Simulation summary

Q: What does GFN1-xTB (tight binding) give for Ge7Sn [P-43m]?
A: The volume is 25.2 Å³ per atom.

Q: What does HSE06+D3 give for SeBr3 [Cm, no. 8] (at 3 GPa)?
A: The lattice constant a is 6.377 Å, the lattice constant b is 10.85 Å, the lattice constant c is 6.726 Å, the density is 4.835 g/cm³, the mean distance to the nearest neighbour is 2.445 Å and the shortest distance from Br to its first shell of neighbours is 2.361 Å.